First-principles data

When yttrium dititanate (space group P21) is calculated with r2SCAN meta-GGA, the ΔHf is -3.65 eV atom⁻¹. Experimentally, Y2Ti2O7 (Fd-3m) has a formation enthalpy of -3874 kJ/mol (298 K).
When Ga4(O2)F10 (space group C2/m) is calculated with HSE06 hybrid DFT, the computed band gap Eg is 4.53 eV.
When ordered W0.5Mo0.5S2 (space group Pmmn) is calculated with r2SCAN+rVV10, the G is 34 GPa and the E is 85 GPa.
We ran r2SCAN meta-GGA on Ir2B(100) (space group P42/mnm) (remark: perhaps lowered by a distortion) and found that its surface energy is 1.32 J/m^2.
We ran r2SCAN meta-GGA on Cd2SnP2Se (space group I-4m2) and found that its G is 24 GPa and its E is 63 GPa.
We ran HSE06 hybrid DFT on Na7BiMg2HgTeO12 (space group C2) and found that its computed min. direct gap is 2.74 eV.
When Al2SiO5 (space group Pnnm) (temperature: 300, grain: 20) is calculated with r2SCAN meta-GGA, the lattice thermal conductivity κL in the c direction at 300 K from the phonon BTE with the r2SCAN functional is 14.43 W/m·K. Experiment gives it a thermal conductivity of 7.57 W/(m K) (andalusite, polycrystal, 298 K).
We ran r2SCAN meta-GGA on the (100) surface of Co7ZnB4 (space group Amm2) and found that its work function Φ is 4.44 eV.